Calculated properties

ScAgZn2 (space group Fm-3m), La substituting for Sc, 1 in 8; r²SCAN; lattice parameter along the a axis: 6.472 Å; average of the 8 shortest interatomic distances from the doping site: 2.937 Å; volumetric strain based on volume per atom: 3.484 %
Ta2BP (space group P63/mmc), neutral P vacancy, 32-atom cell, from the pure elements; r2SCAN-L (remark: doubtful: it includes the strain energy of another functional's geometry); formation energy E_f: 3.53 eV
Nb4FeP (space group P4/mcc); r²SCAN; N(E) within ~0.4 eV of EF: 0.885 states/eV per atom
Y3RhAl3Sn2 (space group P31m); optB88-vdW; N(E) within ~0.4 eV of EF: 0.350 states/eV per atom
InAlPSb (space group P3m1); HSE06; enthalpy of formation: -0.29 eV atom⁻¹
gold copper silicide AuCuSi (space group F-43m), (110) facet, 4.0 Å thin film; r²SCAN (remark: doubtful); N(E) within ~0.2 eV of EF: 0.430 states/eV per atom
lanthanum bismuth telluride La2BiTe (space group I41/amd), (101) facet, 11.6 Å thin film; GGA-PBEsol; work function: 3.35 eV
scandium iron aluminum germanide Sc2FeAl4Ge2 (space group I4/mmm), (101) facet, 7.8 Å thin film; rev-vdW-DF2; work function: 4.35 eV
Eu2O2S (space group P-3m1); CHGNet 0.3.0 (machine-learned potential); cell volume per atom: 18.0 Å^3/atom
hafnium titanium nitride Hf4Ti3N7 (space group R3m), oxygen substitutional on nitrogen (ON) (site 7 of 7), 4.76% O doping; r²SCAN; N(E) within ~0.4 eV of EF: 0.362 states/eV per atom
Y2CS (space group R-3m), neutral S interstitial, 28-atom cell, from the pure elements; r²SCAN; formation energy E_f: 1.30 eV
Heusler MnFe2Si, platinum substitutional on silicon (PtSi), 1 of 8 replaced; r²SCAN; N(E) within ~0.4 eV of EF: 0.933 states/eV per atom; spin polarization near EF: -25.42 %; total spin moment ms of the cell: 51.38 Bohr magnetons; largest on-site spin moment: 2.634 Bohr magnetons
cadmium mercury zinc sulfide Cd3HgZn4S8 (space group Pm), neutral mercury-on-zinc antisite defect (HgZn) (site 3 of 4), 32 atoms per supercell, pure elements as reference; PBEsol+D3; formation energy E_f: 0.87 eV
manganese iron germanide MnFeGe (space group P31m), lead substitutional on germanium (PbGe) (next to 6 Fe and 3 Mn), 1 of 9 replaced; LDA (remark: doubtful); total spin moment ms of the cell: 41.43 Bohr magnetons
Sr2Ag2NiO2Se2 (space group I4/mmm), neutral vacant silver site (VAg), supercell of 36 atoms; r²SCAN (remark: doubtful); total spin moment ms of the cell: 7.013 Bohr magnetons; largest on-site spin moment: 1.491 Bohr magnetons
Ni-Ag-In compound Ni3AgIn2 (space group P-6m2); r²SCAN; lattice parameter along the a axis: 5.141 Å; c lattice constant: 4.345 Å
Fe-Pt-Ga compound FePt2Ga (space group I4/mmm), (100) facet, 3.9 Å thin film; MACE-MPA-0 (machine-learned potential); specific surface energy: 1.53 J m⁻²
WMoGe2Si2 (010) surface (space group Amm2), 6.9 Å thin film; HISS (remark: doubtful: it includes the strain energy of another functional's geometry); specific surface energy: 2.44 J m⁻²
LaRu2Si2N (100) surface (space group I4/mmm), 8.1 Å thin film; HSE06 (remark: doubtful: it includes the strain energy of another functional's geometry); specific surface energy: 2.06 J m⁻²
Ti2Ir2Au (space group P4/mbm), neutral Au-on-Ir antisite, 30-atom cell; r2SCAN+D3(BJ)+SOC; N(E) within ~0.4 eV of EF: 0.547 states/eV per atom
Sr-Pt-Cu-Ga compound SrPtCuGa2 (space group Cmme), germanium substitutional on gallium (GeGa) (5-fold site), 1 of 12 replaced; GGA-PBEsol; energy of substitution: -0.23 eV
ordered PtS0.5Se1.5 (space group P21/m), two-dimensional crystal, thickness of 2 layers; HSE06+D3(BJ); theoretical smallest valence-to-conduction band gap at the same k-point: 1.459 eV
platinum telluride PtTe5 (space group P2/m); vdW-DF3-opt2 (remark: doubtful: it includes the strain energy of another functional's geometry); enthalpy of formation: -0.13 eV atom⁻¹
zirconium tin sulfide ZrSnS4 (space group P21/m); rVV10; me*: 0.75 m_0